Calculated properties

| crystal | space group | case | functional | remark | result |
|---|---|---|---|---|---|
| Cu2HgSiSe3S | Cm | (110) surface, ending in half a plane of Hg over Se | r²SCAN | - | mean surface energy 0.38 J/m²; mean tensile surface stress averaged over directions 0.0 N/m |
| Ba3S5Ti (1 0 1) surface | #140 | top layer half a layer of S, then Ba | r2SCAN+rVV10 | - | outer atoms move out from slab middle (S) -0.31 Å |
| Rb2PtS2 | Immm | (001) surface, ending in Rb over PtS2 | r2SCAN+rVV10 | The ionisation energy lies outside the usual range, so it may be wrong | outer atoms move out from slab middle (Rb) -0.20 Å |
| Pb2ZrTiO6 (PZT 50/50) | #160 | La on the Pb site (La(Pb)), 3a site at x = 0, y = 0, z = 0.5, growth conditions giving the lowest defect formation energy | r2SCAN with HSE06 band edges | further charges may be stable | formation energy with Fermi level in mid gap -0.11 eV |
| Ba2Sr6Ca3 | R-3m | (01-12) surface, ending in Ca over Sr | r²SCAN | - | outer atoms move out from slab middle (Ca) -0.42 Å |
| Mg2NSc6 (1 0 0) surface | #225 | top layer Sc4N, then Sc2Mg2 | r²SCAN | - | work function 3.27 eV |
| Ge2ON2 | Cmc21 | Sb on Ge's site | r2SCAN with HSE06 band edges | - | zero phonon line (hole capture at charge 0) 3.17 eV; relaxation energy (hole capture at charge 0) 1.36 eV; mean phonon energy (hole capture at charge 0) 54 meV; lower bound on the Huang Rhys factor (hole capture at charge 0) 25.4; classical barrier to nonradiative capture (hole capture at charge 0) 0.60 eV; emission peak if radiative (hole capture at charge 0) 1.81 eV |
| LuNiO3 (lutetium nickelate) | #74 | (1 0 0) surface plane, top layer half a layer of O, then LuNiO | r²SCAN | - | moment within spheres of topmost atoms (Ni) 0.93 μB |
| Fe3GeTe2 | P63/mmc | (0001) surface, ending in Te over Fe | r2SCAN+rVV10 | - | outer atoms move out from slab middle (Te) 0.00 Å |
| O6Se2Ti | #14 | vanadium on the Ti site | r2SCAN with HSE06 band edges | - | zero phonon line (electron capture at charge +1) 2.09 eV; relaxation energy (electron capture at charge +1) 0.70 eV; mean phonon energy (electron capture at charge +1) 92 meV; lower bound on the Huang Rhys factor (electron capture at charge +1) 7.7; classical barrier to nonradiative capture (electron capture at charge +1) 0.68 eV; emission peak if radiative (electron capture at charge +1) 1.39 eV |
| C16H12MnN2O4 (0 1 1) surface | #2 | top layer NH, then H (out of CH), C, C, 2 C (out of C2H) and H, from the bulk band edges | r2SCAN+rVV10 | - | electron affinity 4.52 eV |
| PdSeO3 (palladium selenite) | #11 | Pd vacancy (V(Pd)) | r2SCAN+rVV10 with HSE06 band edges | further charges may be stable | transition level above valence band (-1/-2) 1.08 eV; transition level below conduction band (-1/-2) 1.76 eV |
| β-silicon nitride | - | defect pair of P on the Si site and a Si-on-N antisite defect (P(Si)–Si(N)) | HSE | P_Si–Si_N(0) can rearrange into a lower defect; P_Si–Si_N can rearrange into a lower defect | binding energy (positive if they attract) (P_Si(+1) + Si_N(-1) → P_Si–Si_N(0)) 2.82 eV |
| Mg0.375Ni0.625TiO3 | #148 | random mixed crystal | r2SCAN+U | - | mean sizes of spin moments in atomic spheres (Ni) 1.69 μB |
| wurtzite aluminum nitride | - | defect pair of Be on the Al site and Ca on the Al site (Be(Al)–Ca(Al)) | PBE0 | the host may rearrange around Be_Al–Ca_Al(+1) | binding energy (positive if they attract) (Be_Al(0) + Ca_Al(+1) → Be_Al–Ca_Al(+1)) 0.93 eV |
| Cu2HgS3SiTe | #8 | Te vacancy (V(Te)) | r2SCAN with HSE06 band edges | - | unpaired electrons (charge 0) 0.00; unpaired electrons (charge -1) 1 |
| BaTi4O9 (barium tetratitanate) | #59 | - | r²SCAN | - | formation energy -3.37 eV per atom |
| B2CaO6Si | #148 | N on the O site (N(O)) | r2SCAN with HSE06 band edges | - | zero phonon line (electron capture at charge 0) 4.31 eV; relaxation energy (electron capture at charge 0) 1.33 eV; mean phonon energy (electron capture at charge 0) 104 meV; lower bound on the Huang Rhys factor (electron capture at charge 0) 12.8; classical barrier to nonradiative capture (electron capture at charge 0) 1.66 eV; emission peak if radiative (electron capture at charge 0) 2.98 eV |
| C28H28Cu2I2N6S2 | P-1 | (001) surface, ending in H (out of HS) over C, H, half a plane of H, C (out of CH2) and NI, from the bulk band edges | r2SCAN+rVV10 | - | electron affinity 3.45 eV |
| ordered In0.25Ga0.75N | #215 | small electron polaron | r²SCAN | no self-trapped carrier was found | trapping energy 0.00 eV |
| WMoS4 | Cmm2 | - | r2SCAN+rVV10 | - | theoretical layer band gap 1.84 eV; theoretical layer least direct gap 1.86 eV; theoretical layer band gap with spin-orbit coupling 1.70 eV |
| BiLa2O2 | #139 | Si at infinite dilution | r²SCAN | it replaces Bi; with a chemical potential of -1.52 eV for the replaced atom | heat of solution from its element 0.37 eV |
| As3PSn2Zn2 (1 1 0) surface | #5 | top layer half a layer of As, then Zn, from the bulk band edges | r2SCAN+rVV10 | - | electron affinity 4.18 eV |
| CN4Si2 | #41 | W in an interstitial position (W(i)) | r2SCAN with HSE06 band edges | further charges may be stable | zero phonon line (electron capture at charge +1) 3.85 eV; relaxation energy (electron capture at charge +1) 1.37 eV; mean phonon energy (electron capture at charge +1) 59 meV; lower bound on the Huang Rhys factor (electron capture at charge +1) 23.5; classical barrier to nonradiative capture (electron capture at charge +1) 1.12 eV; emission peak if radiative (electron capture at charge +1) 2.48 eV |